Computed values

We ran HSE06 on r²SCAN geometries on an O atom (bonded to 2 In, 1 Ga and 1 Zn; 3.28 Å from the defect) at an O vacancy (charge 0; the missing O was bonded to 2 In and 2 Ga; nearest metals Ga at 1.7 Å, In at 1.8 Å, In at 2.4 Å, Ga at 2.5 Å and In at 3.3 Å) in InGaZnO4 (amorphous, low density, 5.53 g/cm³) (remark: such values missed their lab check; a learned potential made the glass) and found that its ¹⁷O C_Q is 3.68 MHz.